crystal, space group, functional, result
BiNiSr₂N, #123, r²SCAN, highest NQR line (N) 1.45 MHz
Ba2RhCuZn6, Fm-3m, r²SCAN, highest NQR line (Zn) 10.7 MHz
PtLaSr₂O₆, #225, r²SCAN, highest NQR line (O) 1.43 MHz
PaHg₂TlCl₆, #225, r2SCAN+rVV10, highest NQR line (Cl) 5.72 MHz